First-principles data

compound; symmetry; system; method; volume per atom [Å³/atom]
hexagonal Au3CuNi8; P-6m2; pressure: 3 GPa; MACE-MPA-0 (machine-learned potential); 12.8